Simulation summary

Ta3Ag2 [I4/mmm] was studied in HSE06 (remark: doubtful: it includes the strain energy of another functional's geometry), where its enthalpy of formation equals 0.15 eV/atom.